Computed values

compound & symmetry & system & method & remark & result & experimental value \\
\hline
vanadium cobalt silicide VCoSi & F-43m, #216 & - & DFT (PBE) & - & a 5.419 Å; volumetric mass density 5.759 g/cm³; average nearest-neighbor distance ⟨d$_{NN}$⟩ 2.346 Å; smallest interatomic separation 2.346 Å & - \\
PbCd2S3 & Imm2 & (100) surface, 8.4 Å film & DFT (PBEsol) & - & conduction band minimum below the vacuum level 3.4 eV & - \\
WGeSi & - & (110) film, about 9 Å thick, with Pt for the outermost Ge & DFT-LDA & - & computed E$_g$ 0.0 eV & - \\
Ag & Fm-3m & (001) surface, 8.0 Å film & DFT (PBEsol) & doubtful: it includes the strain energy of another functional's geometry & surface formation energy 1.1 J/m² & Ag (Fm-3m): mean surface energy 1.14 J/m² \\
ordered PdSi$_{0.25}$Ge$_{0.75}$ & P2$_1$/m, #11 & substitutional Au on the Pd site (site 2 of 4), 12.5% Au substitution & DFT (r2SCAN) & - & mean density of states in a window of roughly ±0.4 eV centred on E$_F$ 0.295 states/eV per atom & - \\
Pd$_2$Zn intermetallic & Pnma, #62 & neutral Pd vacancy defect (site 1 of 2), palladium-rich, 24 atoms/cell & DFT (PBE) & - & formation energy 1.3 eV & - \\
ordered Al$_{0.875}$Ga$_{0.125}$Te$_{0.5}$Se$_{0.5}$ & R3m, #160 & - & PET-OMat-S+D3(BJ) (machine-learned potential) & - & mean atomic volume 27 Å³/atom & - \\
HfZrTi$_2$VN$_5$ & Imm2, #44 & - & DFT (PBEsol) & - & volumetric mass density 7.957 g/cm³; average nearest-neighbor distance ⟨d$_{NN}$⟩ 2.130 Å; a 3.059 Å; b-axis lattice constant 4.348 Å; cell length c 15.26 Å; average distance between Zr and its 6 nearest neighbours 2.203 Å & - \\
lanthanum rhodium germanide LaRhGe$_3$ & I4mm, #107 & - & PET-OMAD-S (machine-learned potential) & - & mean atomic volume 19 Å³/atom & - \\
Na$_3$AsS$_4$ & P-42$_1$c, #114 & (001) slab, d$_{slab}$ = 10.8 Å & PET-OMat-S+D3(BJ) (machine-learned potential) & - & surface formation energy 0.5 J/m² & - \\
TiVO3 & R3c & Sn substituting for Ti, 1 in 8 & DFT (PBE) & - & computed max. energy gap near E$_F$ 0.233 eV; computed E$_{LUMO}$ − E$_{HOMO}$ 0.233 eV & - \\
RuCuAl$_4$ intermetallic & R-3m, #166 & neutral Al vacancy defect (10-fold site), supercell size: 24 atoms & BLYP & - & mean density of states in a window of roughly ±0.4 eV centred on E$_F$ 0.446 states/eV per atom & - \\
MgZnO2 & P-4m2 & - & PBE+D3(BJ)+U & - & computed max. energy gap near E$_F$ 2.262 eV; computed E$_{LUMO}$ − E$_{HOMO}$ 2.262 eV & Mg0.5Zn0.5O (alloy): band gap 4.5 eV (film) \\
fcc Pd & - & neutral Pd self-interstitial, supercell size: 27 atoms & DFT (PBEsol) & doubtful & mean density of states in a window of roughly ±0.4 eV centred on E$_F$ 1.484 states/eV per atom & - \\
W2C & P-31m & - & DFT (r2SCAN) & - & mean density of states in a window of roughly ±0.4 eV centred on E$_F$ 0.535 states/eV per atom & - \\
SrBiS$_2$F & P4/nmm, #129 & two-dimensional crystal, number of layers: 2 & r2SCAN+D3(BJ) & - & cleavage energy E$_{cl}$ 0.6 J/m² & - \\
ordered In$_{0.5}$AlGa$_{0.5}$O$_3$ & R3, #146 & - & DFT (PBEsol) & - & computed E$_g$ 3.1 eV & - \\
Ga4AlIn3N8 & R-3m & - & DFT (PBE) & - & mean atomic volume 11 Å³/atom & - \\
BaHgPb intermetallic & C2/m, #12 & - & PET-OMAD-S (machine-learned potential) & - & mean atomic volume 32 Å³/atom & - \\
EuAu5 & P6/mmm & - & DFT (PBEsol) & doubtful & mean density of states in a window of roughly ±0.4 eV centred on E$_F$ 1.001 states/eV per atom; degree of spin polarisation around E$_F$ 61.52 % & - \\
Bi$_3$SbTe$_6$ & - & substitutional As on the Te site (site 4 of 6) in a sheet, substitution level 1/12 & DFT (PBE) & doubtful: the moment doesn't fit the electron count, so bands are partly filled on this k-mesh & total magnetic moment per cell 0.778 μ_B; maximum site-projected spin moment 0.083 μ_B & - \\
Mg2SnSiN4 & I-4 & - & DFT (PBE) & doubtful: it includes the strain energy of another functional's geometry & enthalpy of formation -0.8 eV atom⁻¹ & - \\
SrHg & R-3m & - & DFT (PBEsol) & - & ρλ figure of merit for c-axis transport 14.70 10⁻¹⁶ Ω m² & - \\
1T-TaS$_2$ & P-3m1, #164 & substitutional Bi on the Ta site, 25% Bi substitution & r2SCAN+D3(BJ) & - & a 3.581 Å; cell length c 5.792 Å; average distance from the dopant site to its 6 nearest neighbors 2.683 Å; relative variation of the volume per atom 10.82 % & - \\